First-principles data

Task: estimate the r²SCAN+rVV10 with HSE06 band edges result for the cubic lithium(110)/rhombohedral magnesium cyanamide (01-12) interface, fit 2 (remark: this method failed a lab check: a barrier's change between two metals on one substrate).
Answer: n-type barrier height 1.31 eV and p-type barrier height 3.71 eV

Task: estimate the r²SCAN+rVV10 with HSE06 band edges result for the tetragonal dimolybdenum nitride (001)/cubic aluminum phosphide (110) interface (remark: this method failed a lab check: a barrier's change between two metals on one substrate).
Answer: n-type barrier height 0.760 eV and p-type barrier height 1.50 eV

Q: What does r²SCAN+rVV10 with HSE06 band edges give for Fm-3m Cu(110) on P6/mmm Li3N(10-10) (remark: this method failed a lab check: a barrier's change between two metals on one substrate)?
A: The n-type barrier height is 0.123 eV and the p-type barrier height is 1.88 eV.

Task: estimate the r²SCAN+rVV10 with HSE06 band edges result for the cubic LaMg(100)/orthorhombic LaOS(201) interface (remark: this method failed a lab check: a barrier's change between two metals on one substrate).
Answer: n-type barrier height 0.437 eV and p-type barrier height 2.08 eV

Q: What does r²SCAN+rVV10 with HSE06 band edges give for P-3m1 SiTe2(0001) on R-3m AgInO2(01-12) (remark: this method failed a lab check: a barrier's change between two metals on one substrate)?
A: The n-type barrier height is 0.636 eV and the p-type barrier height is 0.981 eV.

Task: estimate the r²SCAN+rVV10 with HSE06 band edges result for the orthorhombic nickel monosilicide (111)/rhombohedral LaCuO$_2$(01-12) interface (remark: this method failed a lab check: a barrier's change between two metals on one substrate).
Answer: n-type barrier height 1.10 eV and p-type barrier height 2.72 eV

Q: What does r²SCAN+rVV10 with HSE06 band edges give for the CuAu(101)–strontium fluoride (111) interface?
A: The n-type barrier height is 4.06 eV.

Q: What does r²SCAN+rVV10 with HSE06 band edges give for the cubic MgPd(110)/cubic gallium antimonide (110) interface (remark: this method failed a lab check: a barrier's change between two metals on one substrate)?
A: The n-type barrier height is 0.445 eV and the p-type barrier height is 0.170 eV.